MgHfPt14 [P4/mmm] / r²SCAN / density of states within about 0.4 eV of the Fermi energy: 1.014 states/eV per atom
YAg2Si2 [I4/mmm], titanium at the yttrium position (Ti_Y), 1 in 5 / HISS / density of states within about 0.4 eV of the Fermi energy: 0.180 states/eV per atom / spin polarization near EF: 1.45 % / maximum local spin moment: 1.216 μB
TaPt2S3Se3 [P3m1], neutral tantalum vacancy (V_Ta), 36-atom cell / r2SCAN+rVV10 / density of states within about 0.4 eV of the Fermi energy: 0.245 states/eV per atom
CaVCrB6 [Imm2] / HSE06 / density of states within about 0.4 eV of the Fermi energy: 0.272 states/eV per atom / E_mix (ref. CaCr2B6 and CaV2B6, both Immm): 4.390 meV per atom
Y3Cu2Ga9 [C2/m], tin at the gallium position (Sn_Ga) (6-fold site), 1 in 18 / r²SCAN / density of states within about 0.4 eV of the Fermi energy: 0.291 states/eV per atom
ScVF6 [Fm-3m], neutral native scandium interstitial (Sc_i), 32-atom cell / GGA-PBEsol / density of states within about 0.4 eV of the Fermi energy: 0.508 states/eV per atom / spin polarization near EF: 98.73 % / total spin magnetic moment of the cell: 11 μB / maximum local spin moment: 2.020 μB
Y3SnTe2 [C2/m], zirconium at the yttrium position (Zr_Y) (site 2 of 2), 1 in 15 / HSE06 / density of states within about 0.4 eV of the Fermi energy: 0.323 states/eV per atom
CaCu2Ga3 [P6/mmm], neutral copper vacancy (V_Cu), 36-atom cell / HSE06 / density of states within about 0.4 eV of the Fermi energy: 0.232 states/eV per atom
VAgGa [P4/nmm], titanium at the vanadium position (Ti_V), 1 in 8 / r²SCAN / density of states within about 0.4 eV of the Fermi energy: 0.474 states/eV per atom
VW3Cr4 [P4/mmm], iron at the vanadium position (Fe_V), 1 in 4 / r²SCAN (remark: doubtful: the cells may be in different spin or electronic states, so their differences needn't come from the stated change) / density of states within about 0.4 eV of the Fermi energy: 0.417 states/eV per atom
CaCuIn4 [P21/m], neutral In-on-Cu antisite, 24-atom cell / GGA-PBEsol / density of states within about 0.4 eV of the Fermi energy: 0.336 states/eV per atom
FeAl6 [Cmcm] / WC / density of states within about 0.4 eV of the Fermi energy: 0.337 states/eV per atom
TaW [P-1], neutral nitrogen at an interstitial site (N_i), 32-atom cell / HSE06 / density of states within about 0.4 eV of the Fermi energy: 0.503 states/eV per atom
Cs2TaI6 [Fm-3m] / LDA / density of states within about 0.4 eV of the Fermi energy: 0.744 states/eV per atom
ZnC [P63/mmc], gallium at the zinc position (Ga_Zn), 25% Ga / vdW-DF-cx / density of states within about 0.4 eV of the Fermi energy: 0.159 states/eV per atom
ScRh3Si7 [R-3c], tin at the silicon position (Sn_Si) (9-fold site), 1 in 28 / vdW-DF3-opt1 / density of states within about 0.4 eV of the Fermi energy: 0.227 states/eV per atom